Calculated properties

RPBE + defect scattering theory gives Al6Re (Cmcm) (remark: not checked against measurements; this defect holds the excess only above a site fraction of about 7e-08 at 400 °C; only the initial slope, as a whole at.% may add far less) a residual resistivity per at.% of excess Re (dilute limit, with Re on Al's site as the compensating defect, at the 8f Al site) of 102 μΩ cm.